{"compound": "NbBiO₄", "space_group": "Cmc2₁, #36", "system": "-1% uniaxial strain along [100]", "method": "HSE06", "calculated Eg [eV]": 3.75, "lab value": "unstrained NbBiO4 (phase not stated): band gap = 3.5 eV"}
{"compound": "C₁₄H₄I₆N₄", "space_group": "P1̄, #2", "method": "HSE06+D3(BJ)", "calculated Eg [eV]": 2.25}
{"compound": "Sn₃RuY₃Ge₂", "space_group": "P6̄2m, #189", "method": "optB86b-vdW", "calculated Eg [eV]": 0.00}
{"compound": "Pd₇Fe", "space_group": "I4/mmm, #139", "method": "HSEsol", "calculated Eg [eV]": 0.00}
{"compound": "Pb₂Zn₂KRb₃", "space_group": "Pm, #6", "system": "-1.5% biaxial strain in the (001) plane", "method": "LDA", "remark": "doubtful: the gap is so narrow that the bands may be crossed or inverted", "calculated Eg [eV]": 0.09}
{"compound": "Al₅InP₂As₄", "space_group": "P3m1, #156", "system": "at 1.5 GPa", "method": "HSE06", "calculated Eg [eV]": 1.29}
{"compound": "Lu₂GeTe", "space_group": "I4̄2d, #122", "method": "HSE06", "calculated Eg [eV]": 0.92}
{"compound": "CrSeS", "space_group": "P3m1", "system": "on the lattice of VSeS", "method": "SCAN", "calculated Eg [eV]": 0.00}